Calculated properties

WTiS2Se2 (P-6m2) by GFN1-xTB (tight binding) (remark: doubtful: it relaxed to a cell whose proportions differ from the given one's by over 8%) → volume 17.7 Å³/atom
Pb3HgSe4 (P1) by MS-PBEl (remark: doubtful) → hole mass (harmonic mean over directions) 0.168 m_e
La2SnBr2 (R-3m) by r²SCAN+D3(BJ) → volume 35.9 Å³/atom
Y2Ag2MgGa2 (P-1), P-1 order by PET-OMat-S (machine-learned potential) → volume 21.3 Å³/atom